First-principles data

| Compound | Space group | Functional | Calculated min. direct gap [eV] |
|---|---|---|---|
| MnC10O2N8H8 | P-1 | r²SCAN+rVV10 | 1.50 |